[DFT-r2SCAN] hexagonal Al₃Pu (space group P6₃/mmc, hexagonal): Pu-6d N(EF) per eV per Pu atom = 0.38, Pu-5f N(EF) per eV per Pu atom = 2.18, Al-3p N(EF) per eV per Al atom = 0.17
[DFT-r2SCAN] tetragonal Ni₁₄MoTa (space group P4/mmm, tetragonal): occupation n_5d per Ta atom = 4.1, EF-referenced center of mass of the occupied Ta 5d partial DOS = -3.72 eV, occupation n_4d per Mo atom = 5.4, EF-referenced center of mass of the occupied Mo 4d partial DOS = -3.62 eV, occupation n_3d per Ni atom = 8.8, EF-referenced center of mass of the occupied Ni 3d partial DOS = -2.18 eV